{"compound": "amorphous Nb39La37Ti24 oxide", "method": "r2SCAN+rVV10", "remark": "a learned potential made the glass; this method failed its lab check; its conductivities tend to be low", "κAF at 100 K [W/(m·K)]": 0.396, "κAF at 150 K [W/(m·K)]": 0.538, "κAF at 200 K [W/(m·K)]": 0.640, "κAF at 250 K [W/(m·K)]": 0.713, "κAF at 400 K [W/(m·K)]": 0.832, "κAF at 500 K [W/(m·K)]": 0.869}